We ran DFT (r2SCAN) on the (110) face of MgZrPdZn [F-43m] (film thickness 13.7 Å) and found that its surface energy is 1.51 J/m2.
We ran hybrid DFT (HSE06) on SrPd2As4 [I4/mmm] and found that its bulk modulus is 78 GPa.
When Rb3NbSeSTe2 [Cm] is calculated with PET-OMat-S (machine-learned potential), the volume is 41.3 Å³/atom.
When the (100) surface of ZrPd5Ag2 [I4/mmm] (6.0 Å film) is calculated with DFT-PBEsol, the surface energy is 1.80 J/m2.
When an In atom occupying a Ge lattice site (InGe) (site 1 of 6) in SnGe3Si [Cm] (1 out of 18) is calculated with PBEsol+D3 (remark: doubtful: it includes the strain energy of another functional's geometry), the substitution energy is 0.50 eV.
We ran DFT (r2SCAN) on a Co atom occupying a Ni lattice site (CoNi) in Fe7Ni [P4/mmm] (1 out of 4) (remark: doubtful: it includes the strain energy of another functional's geometry) and found that its substitution energy is 0.44 eV.
We ran DFT (r2SCAN) on the (11-20) face of V3Ru4Zn [R-3m] (film thickness 4.2 Å) and found that its work function is 4.74 eV.
When neutral Ba on the Al site (BaAl) in BaMnAl3 [Pm-3m] (40-atom simulation cell, with respect to the elemental phases) is calculated with DFT (r2SCAN), the formation energy is 2.37 eV.
When an Au atom occupying a Ga lattice site (AuGa) (site 1 of 3) in Ga7Te10 [R32] (1 out of 14) is calculated with DFT (r2SCAN), the lattice constant a is 14.67 Å, the lattice constant c is 17.77 Å, the mean distance from the doped site to its 4 nearest neighbours is 2.683 Å and the change in volume per atom is -0.399 %.
We ran DFT-PBEsol on the (100) surface of Ta9Nb2 [C2/m] (7.7 Å film) and found that its surface energy is 2.91 J/m2.
When a Sn atom occupying a Bi lattice site (SnBi) in α-LiBi (1 out of 16) is calculated with SCAN, the density of states within about 0.4 eV of the Fermi level is 0.327 states/eV per atom.
We ran hybrid DFT (HSE06) on Sc3Hf2ZrIr6 [Cmmm] and found that its theoretical band gap is 0.00 eV.